Calculated properties

Q: What does r2SCAN+rVV10 on rev-vdW-DF2 geometries give for an ordered monolayer of the amine C6H7N (R-NH2 → RNH2*, R = phenyl) on clean α-Al$_2$O$_3$(1$\bar{1}$02) surface (4.11 molecules per nm², 2 per cell) (remark: not checked against measurements)?
A: The monolayer formation energy per molecule from the uncoated substrate and the vapor (negative values favorable) is -1.98 eV.

Q: What does optB88-vdW on rev-vdW-DF2 geometries give for an ordered monolayer of the amine C4H11N (R-NH2 → RNH2*, R = butyl) on unmodified AlN (10$\bar{1}$0) surface (4.32 molecules per nm², 2 per cell) (remark: not checked against measurements; protons moved, so the layer isn't quite the equation's product)?
A: The monolayer formation energy per molecule from the uncoated substrate and the vapor (negative values favorable) is -2.89 eV.

Task: estimate the r2SCAN+rVV10 on rev-vdW-DF2 geometries result for an ordered monolayer of the amine C4H11N (R-NH2 → RNH2*, R = butyl) on bare Ag(111) (3.97 molecules per nm², 2 per cell) (remark: not checked against measurements; not every molecule is bonded to the surface).
Answer: monolayer formation energy per molecule from the uncoated substrate and the vapor (negative values favorable) -0.91 eV

Task: estimate the rev-vdW-DF2 result for an ordered monolayer of the phosphonic acid C6H7O3P (R-PO(OH)2 → RPO3H* + H*, R = phenyl, H* on a surface anion) on bare β-Ga2O3(010) (2.91 molecules per nm², 2 per cell) (remark: not checked against measurements; the uncoated surface has a lower, rebuilt form; protons moved, so the layer isn't quite the equation's product; includes a rearrangement of the surface).
Answer: monolayer formation energy per molecule from the uncoated substrate and the vapor (negative values favorable) -4.02 eV and reaction energy per unit area relative to the uncoated surface and gas-phase molecules (negative = favorable) -11.7 eV/nm²

Task: estimate the r2SCAN+rVV10 on rev-vdW-DF2 geometries result for an ordered monolayer of the phosphonic acid C12H24F3O3P (R-PO(OH)2 → RPO3H* + ½ H2, R = 12,12,12-trifluorododecyl) on pristine Cu(100) (4.51 molecules per nm², 2 per cell) (remark: not checked against measurements).
Answer: monolayer formation energy per molecule from the uncoated substrate and the vapor (negative values favorable) -3.01 eV and work function of the bare surface 4.65 eV

Q: What does r2SCAN+rVV10 on rev-vdW-DF2 geometries give for an ordered monolayer of the carboxylic acid C13H23F3O2 (R-COOH → RCOO* + ½ H2, R = 12,12,12-trifluorododecyl) on bare Rh(111) (4.02 molecules per nm², 1 per cell) (remark: not checked against measurements)?
A: The monolayer formation energy per molecule from the uncoated substrate and the vapor (negative values favorable) is -2.09 eV and the work function of the bare surface is 5.24 eV.

Q: What does BEEF-vdW on rev-vdW-DF2 geometries give for an ordered monolayer of the phosphonic acid C11H25O3P (R-PO(OH)2 → RPO3H* + H*, R = undecyl, H* on a surface anion) on clean wurtzite ZnO(10$\bar{1}$0) (3.98 molecules per nm², 2 per cell) (remark: not checked against measurements; a proton has passed between the heads, so the equation gives their average form)?
A: The monolayer formation energy per molecule from the uncoated substrate and the vapor (negative values favorable) is -3.14 eV.

Task: estimate the optB88-vdW on rev-vdW-DF2 geometries result for an ordered monolayer of the thiol C10H5F17S (R-SH → RS* + H*, R = 1H,1H,2H,2H-perfluorodecyl, H* on a surface anion) on bare rutile SnO2(110) (2.33 molecules per nm², 1 per cell) (remark: not checked against measurements; sensitive to the slab's thickness).
Answer: monolayer formation energy per molecule from the uncoated substrate and the vapor (negative values favorable) -3.05 eV

Q: What does rev-vdW-DF2 give for an ordered monolayer of the thiol C6H5F9S (R-SH → RS* + ½ H2, R = 1H,1H,2H,2H-perfluorohexyl) on unmodified TiN (100) surface (3.74 molecules per nm², 2 per cell) (remark: not checked against measurements)?
A: The monolayer formation energy per molecule from the uncoated substrate and the vapor (negative values favorable) is -1.55 eV, the reaction energy per unit area relative to the uncoated surface and gas-phase molecules (negative = favorable) is -5.8 eV/nm² and the work function of the bare surface is 3.19 eV.

Task: estimate the rev-vdW-DF2 result for an ordered monolayer of the carboxylic acid C12H25NO2 (R-COOH → RCOO* + H*, R = 11-aminoundecyl, H* on a surface anion) on pristine ($\bar{1}$11) facet of monoclinic-phase ZrO$_2$ (4.51 molecules per nm², 2 per cell) (remark: not checked against measurements).
Answer: monolayer formation energy per molecule from the uncoated substrate and the vapor (negative values favorable) -2.87 eV and reaction energy per unit area relative to the uncoated surface and gas-phase molecules (negative = favorable) -12.9 eV/nm²

Q: What does optB88-vdW on rev-vdW-DF2 geometries give for an ordered monolayer of the carboxylic acid C8H8O2 (R-COOH → RCOO* + H*, R = benzyl, H* on a surface anion) on unmodified GaN (10$\bar{1}$0) surface (4.06 molecules per nm², 2 per cell) (remark: not checked against measurements)?
A: The monolayer formation energy per molecule from the uncoated substrate and the vapor (negative values favorable) is -3.79 eV.

Q: What does r2SCAN+rVV10 on rev-vdW-DF2 geometries give for an ordered monolayer of the carboxylic acid C13H26O2 (R-COOH → RCOO* + ½ H2, R = dodecyl) on bare Al(111) (3.63 molecules per nm², 1 per cell) (remark: not checked against measurements; a thicker slab binds a little more weakly)?
A: The monolayer formation energy per molecule from the uncoated substrate and the vapor (negative values favorable) is -2.69 eV.

Q: What does r2SCAN+rVV10 on rev-vdW-DF2 geometries give for an ordered monolayer of the phosphonic acid C10H6F17O3P (R-PO(OH)2 → RPO3H* + H*, R = 1H,1H,2H,2H-perfluorodecyl, H* on a surface anion) on bare tetragonal SrTiO3(001), SrO-ended (1.65 molecules per nm², 1 per cell) (remark: not checked against measurements; protons moved, so the layer isn't quite the equation's product)?
A: The monolayer formation energy per molecule from the uncoated substrate and the vapor (negative values favorable) is -4.46 eV.

Q: What does optB88-vdW on rev-vdW-DF2 geometries give for an ordered monolayer of the amine C12H27N (R-NH2 → RNH2*, R = dodecyl) on bare RuAl(110) (3.19 molecules per nm², 2 per cell) (remark: not checked against measurements; r2SCAN+rVV10's magnetism here may be an artefact)?
A: The monolayer formation energy per molecule from the uncoated substrate and the vapor (negative values favorable) is -2.41 eV.

Task: estimate the r2SCAN+rVV10 on rev-vdW-DF2 geometries result for an ordered monolayer of the phosphonic acid C6H2F5O3P (R-PO(OH)2 → RPO3H* + ½ H2, R = pentafluorophenyl) on pristine Mo(110) (2.86 molecules per nm², 1 per cell) (remark: not checked against measurements).
Answer: monolayer formation energy per molecule from the uncoated substrate and the vapor (negative values favorable) -3.21 eV and work function of the bare surface 4.76 eV

Q: What does r2SCAN+rVV10 on rev-vdW-DF2 geometries give for an ordered monolayer of the thiol C18H38S (R-SH → RS* + ½ H2, R = octadecyl) on bare Co(0001) (3.81 molecules per nm², 1 per cell) (remark: not checked against measurements)?
A: The monolayer formation energy per molecule from the uncoated substrate and the vapor (negative values favorable) is -3.21 eV and the work function of the bare surface is 5.11 eV.